Task: estimate the DFT (LDA) result for CoPt intermetallic (space group Pmma).
Answer: density of electronic states g(E) within roughly 0.2 eV on either side of the Fermi level 1.077 states/eV per atom, mean carrier speed at the Fermi energy 3.111 10⁵ m/s, spin polarisation of the electronic states near the Fermi level -55.17 % and largest local magnetic moment (spin contribution) 1.742 μ_B
When CoPt (CuAuI type, P4/mmm) is measured, the ordered moment is 1.6 μB (for Co, atomically ordered).

Task: estimate the MS2 result for CaAg3Ga2 intermetallic (space group Cmmm) (+2% biaxial strain in the (001) plane, other dimensions held).
Answer: density of electronic states g(E) within roughly 0.2 eV on either side of the Fermi level 0.353 states/eV per atom

Q: What does hybrid DFT (HSE06) give for Mg2AuAg (space group Fm-3m)?
A: The density of electronic states g(E) within roughly 0.2 eV on either side of the Fermi level is 0.238 states/eV per atom and the mean carrier speed at the Fermi energy is 14.43 10⁵ m/s.

Task: estimate the HSE12s result for rutile-type RuO2 (+1.8% shear strain between [110] and [001]).
Answer: density of electronic states g(E) within roughly 0.2 eV on either side of the Fermi level 0.149 states/eV per atom

Q: What does DFT-PBEsol give for TiNiPtAl intermetallic (space group F-43m) (at 8 GPa)?
A: The density of electronic states g(E) within roughly 0.2 eV on either side of the Fermi level is 0.821 states/eV per atom and the mean carrier speed at the Fermi energy is 2.962 10⁵ m/s.

Q: What does SCAN give for CaCuRuGe2 (calcium copper ruthenium germanide) (space group I-4m2)?
A: The density of electronic states g(E) within roughly 0.2 eV on either side of the Fermi level is 0.549 states/eV per atom.

Task: estimate the hybrid DFT (HSE06) result for Au5In intermetallic (space group R32).
Answer: density of electronic states g(E) within roughly 0.2 eV on either side of the Fermi level 0.259 states/eV per atom

Q: What does r2SCAN+SOC give for Zr3As (space group Pm-3n)?
A: The density of electronic states g(E) within roughly 0.2 eV on either side of the Fermi level is 1.192 states/eV per atom.

Task: estimate the r2SCAN+rVV10 result for β-TiIr (space group Pm-3m).
Answer: density of electronic states g(E) within roughly 0.2 eV on either side of the Fermi level 1.643 states/eV per atom and energy relative to the Cmmm phase 127.3 meV per atom

Q: What does DFT (LDA) give for ZnAg5 intermetallic (space group P4/mmm)?
A: The density of electronic states g(E) within roughly 0.2 eV on either side of the Fermi level is 0.277 states/eV per atom, the polycrystalline shear modulus in the Voigt-Reuss-Hill approximation is 35.46 GPa, the polycrystalline Young's modulus (Hill) is 97.85 GPa, the C11 is 192.3 GPa, the C12 is 84.31 GPa and the C13 is 129.5 GPa.

Q: What does LDA+SOC give for Ni2CuSn (space group I4/mmm)?
A: The density of electronic states g(E) within roughly 0.2 eV on either side of the Fermi level is 0.568 states/eV per atom and the mean carrier speed at the Fermi energy is 5.192 10⁵ m/s.

Q: What does vdW-DF3-opt1 give for RhPdAs (rhodium palladium arsenide) (space group F-43m) (on the lattice of RhNiAs)?
A: The density of electronic states g(E) within roughly 0.2 eV on either side of the Fermi level is 0.538 states/eV per atom and the mean carrier speed at the Fermi energy is 4.515 10⁵ m/s.

Q: What does DFT (r2SCAN) give for Cu3Te2 (copper telluride) (space group P4mm) (on the lattice of Ag3Te2) (remark: doubtful: a control may not isolate what it is meant to, or may not be quite as described)?
A: The density of electronic states g(E) within roughly 0.2 eV on either side of the Fermi level is 0.507 states/eV per atom, the ħω_p (directional average) is 2.832 eV, the intraband plasma frequency ωp (E ∥ ab) is 3.361 eV, the Drude plasma energy ħω_p along the c axis is 1.210 eV, the ρ × λ (directional average) is 25.63 10⁻¹⁶ Ω m² and the in-plane ρλ product is 18.67 10⁻¹⁶ Ω m².

Q: What does TM give for InCu2Bi intermetallic (space group Pm) (at 8 GPa)?
A: The density of electronic states g(E) within roughly 0.2 eV on either side of the Fermi level is 0.330 states/eV per atom and the mean carrier speed at the Fermi energy is 10.48 10⁵ m/s.

Q: What does MS-PBEl give for Ta2Nb2VN5 (tantalum niobium vanadium nitride) (space group P3m1)?
A: The density of electronic states g(E) within roughly 0.2 eV on either side of the Fermi level is 0.077 states/eV per atom.

Q: What does DFT (LDA) give for Pd3FeCu2 intermetallic (space group P4/mmm)?
A: The density of electronic states g(E) within roughly 0.2 eV on either side of the Fermi level is 0.604 states/eV per atom, the spin polarisation of the electronic states near the Fermi level is -64.22 % and the largest local magnetic moment (spin contribution) is 3.014 μ_B.